Calculated properties

K2RbSbBr6 [R3, #146], neutral Rb monovacancy, 40-atom cell, chemical potentials of the pure elements
functional: r2SCAN+D3(BJ)
defect formation energy: 4.4 eV

Ni3PtCo3 [P63/m, #176]
functional: HSE
calculated bandgap energy: 0.0 eV

Zr3Hf3C4N2 [P-3m1, #164], substitutional O on the N site, substituted fraction x = 1/6
functional: vdW-DF3-opt2
DOS near EF (about ±0.4 eV): 0.200 states/eV per atom

Hf2Te [C2/m]
functional: SOGGA
DOS near EF (about ±0.4 eV): 0.745 states/eV per atom

Au3AgPd20 [I4/mmm, #139]
functional: r²SCAN
DOS near EF (about ±0.4 eV): 1.384 states/eV per atom
ΔE_mix vs. P4/mmm Pd5Au and P4/mmm Pd5Ag: -3.339 meV per atom

Fe2BaH6 [P6/mmm, #191]
functional: PET-OMat-S (machine-learned potential)
V/N: 10 Å^3/atom

B2 HgCa, substitutional In on the Hg site, substituted fraction x = 1/16
functional: GGA-PBEsol
DOS near EF (about ±0.4 eV): 0.579 states/eV per atom

Al (001) [Fm-3m, #225], 12.0 Å thick film
functional: GGA-PBEsol
γ_surf: 1.1 J/m²
lab value: Al (Fm-3m): mean surface energy 1.1 J/m² (300 K, approximate)

Zn4Pt5W [P4/mmm, #123]
functional: r2SCAN+rVV10
V/N: 14 Å^3/atom

TaMg2N3 [C2/m, #12], substitutional Mo on the Ta site, substituted fraction x = 1/6
functional: GGA-PBEsol
remark: doubtful: differences from other cells or methods may come from unequal k-meshes, smearings or other settings
maximum spin magnetic moment on a single atom: 0.176 Bohr magnetons

Cr4V5 (100) [I4/mmm, #139], 8.7 Å thick film
functional: MGGAC
electron work function: 4.1 eV

Fe7Al2 [P-3m1], neutral Al vacancy, 36-atom cell
functional: HSE
DOS near EF (about ±0.4 eV): 0.343 states/eV per atom
spin polarisation near the Fermi level: -28.52 %
net μ_spin per cell: 73.07 Bohr magnetons
maximum spin magnetic moment on a single atom: 3.020 Bohr magnetons

NbPbF6 [Fm-3m, #225], substitutional Bi on the Nb site, substituted fraction x = 1/4
functional: HSE
DOS near EF (about ±0.4 eV): 0.345 states/eV per atom

GaAlSr3As4 [Cm, #8]
functional: PET-OMat-S (machine-learned potential)
V/N: 28 Å^3/atom

SrBa2SeO6 (110) [Fm-3m, #225], 8.8 Å thick film
functional: mBEEF
conduction band minimum below the vacuum level: 3.0 eV

RuSrSi2 [P21/m, #11]
functional: PET-OMAD-S (machine-learned potential)
shear modulus (VRH average): 55.93 GPa
aggregate Young's modulus Y (VRH): 142.0 GPa
Hill-averaged Poisson ratio: 0.269
longitudinal acoustic velocity (polycrystalline average): 5.729 km s⁻¹
polycrystalline transverse sound velocity: 3.220 km s⁻¹
θD^el: 400.9 K

InHg2AgS4 (010) [Cm, #8], 6.2 Å thick film
functional: HSE
calculated minimum direct band gap: 2.326 eV

PtFe3 [R-3m, #166], substitutional Ag on the Pt site, substituted fraction x = 1/8
functional: PET-OMat-S (machine-learned potential)
substitutional energy: 1.5 eV

SnFeNbLi [F-43m, #216]
functional: r²SCAN
V/N: 14 Å^3/atom

Nb3In [Pm-3n], Ta substituting for Nb, 1 in 24
functional: BEEF-vdW
remark: doubtful: the cells may differ in a second way, such as a distortion that only some of them made, so their differences needn't come from the stated change
DOS near EF (about ±0.4 eV): 1.269 states/eV per atom

PtAu5 [Cmmm], (010) surface, 6.0 Å film
functional: r²SCAN
electron work function: 5.1 eV

VFe2Pt2, (001) film, about 8 Å thick ({110} on the underlying tetragonal axes), with Pd for the outermost Pt
functional: vdW-DF-C09
remark: doubtful
DOS near EF (about ±0.2 eV): 0.989 states/eV per atom
spin polarisation near the Fermi level: -38.32 %
maximum spin magnetic moment on a single atom: 2.721 Bohr magnetons

RhTi2 (110) [I4/mmm, #139], 8.6 Å thick film
functional: HISS
calculated bandgap energy: 0.0 eV
lab value: bulk RhTi2 (phase not stated): band gap 0 eV (a metal, no gap)

Sr2HgGe [Fm-3m]
functional: r²SCAN
a-axis lattice constant: 7.804 Å

La3LuO6 [R-3]
functional: r2SCAN+rVV10
calculated largest energy gap near the Fermi level: 4.063 eV
calculated HOMO-LUMO gap: 4.063 eV

CdCuAgGeSe4 [I-4, #82], substitutional Au on the Cd site, substituted fraction x = 1/4
functional: HSE
remark: doubtful: it includes the strain energy of another functional's geometry
substitutional energy: 2.1 eV

Mo2WTaC4 [P3m1, #156], substitutional N on the C site (next to 3 Ta and 3 W), substituted fraction x = 1/16
functional: r2SCAN+rVV10
DOS near EF (about ±0.4 eV): 0.292 states/eV per atom

SnGe2Si5 [P-42m, #111]
functional: HSEsol
calculated bandgap energy: 0.6 eV

CuAuBa2, (11-20)-oriented slab, about 9 Å thick, with mercury in place of the outermost gold
functional: r²SCAN
electron work function: 2.6 eV

Ag3As2O8 [P-1, #2], neutral O monovacancy (site 4 of 4), 26-site supercell
functional: HSE
DOS near EF (about ±0.4 eV): 0.155 states/eV per atom

Fe3Ge [Pm-3m, #221], substitutional Ni on the Fe site, substituted fraction x = 1/24
functional: r²SCAN
substitutional energy: 0.1 eV

Bi2Fe4O9 [Pbam], As substituting for Bi, 1 in 4
functional: HISS
remark: not the ground state
calculated largest energy gap near the Fermi level: 3.701 eV
calculated HOMO-LUMO gap: 3.701 eV
net μ_spin per cell: 40 Bohr magnetons
maximum spin magnetic moment on a single atom: 4.233 Bohr magnetons
lab value: undoped Bi2Fe4O9 (mullite-type, Pbam): optical gap 2.13 eV (powder, direct transition, calcined above 873 K, diffuse reflectance)